Calculated properties

At the HSE06 hybrid DFT level, In3PtSn8 in Pm-3m shows a lowest Γ-point phonon frequency excluding acoustic modes (imaginary reported as negative) of 45.10 cm^-1.

At the r2SCAN meta-GGA level, tetragonal Ca-Ti-Ga compound CaTi$_2$Ga$_4$ in I4/mmm shows a resistivity ρ at 300 K of 49.5 μΩ-cm.

According to DFT (PBEsol), tetragonal W-Nb-Mo-Al compound WNbMoAl in P4mm has an in-plane ρλ product of 9.672 10⁻¹⁶ Ω m², a ρ$_{0λ}$ along c of 8.926 10⁻¹⁶ Ω m², a Poisson's ratio (Hill) of 0.362, a speed of sound (longitudinal, polycrystalline) of 5.309 km s⁻¹, a v$_t$ (polycrystal) of 2.466 km s⁻¹ and a Θ$_D$ (elastic) of 328.8 K.

According to DFT (PBEsol), In2GaN3 in P-3m1 has a crystallographic density D$_x$ of 8.206 g/cm3, a mean nearest-neighbor separation of 2.234 Å, a length of lattice vector a of 3.189 Å, a lattice parameter c of 7.842 Å and an average nearest-neighbor distance at the 6-coordinate In site of 2.302 Å.

According to GW (G0W0@r2SCAN), monoclinic SnPb$_3$F$_4$Br$_4$ in Cm (uniaxial ε_[010] = +1.6%, ε$_⊥$ = 0) has a theoretical bandgap of 3.76 eV.

According to DFT (PBEsol), rhombohedral Zr-Mo-Ir compound Zr$_2$Mo$_3$Ir in R$\bar{3}$m has a density of states N(E) averaged over approximately E$_F$ ± 0.2 eV of 0.762 states/eV per atom.

At the DFT (PBEsol) level, orthorhombic GaAl$_3$PAs$_3$ in Amm2 ((001) plane strained biaxially by -1.5%) shows an atomic volume of 21.9 A^3/atom.

At the DFT-LDA level, tetragonal molybdenum niobium oxide (MoNbO$_4$) in P$\bar{4}$2$_1$m (remark: doubtful: it includes the strain energy of another functional's geometry) shows a formation energy from the elements of -2.63 eV atom⁻¹.